With rev-vdW-DF2//r2SCAN+rVV10, we obtain for the reaction O-H* + Ru(EtCp)(NC4H4) → O-Ru(NC4H4)* + EtCpH (Ru(EtCp)(NC4H4) = (ethylcyclopentadienyl)(pyrrolyl)ruthenium) on SiOCH model surface of methylated a-SiO<sub>2</sub> (2.8 Si-CH<sub>3</sub>/nm², 1.4 OH/nm²) (1.45 nm² cell) (remark: r2SCAN+rVV10 missed its lab check on barriers; a lower path may exist; one patch of a glass that a learned potential made; the slab may have a lower form) a transition-state energy relative to the adsorbed state of 2.33 eV and an energy of the transition state with respect to the separated reactants of 1.31 eV.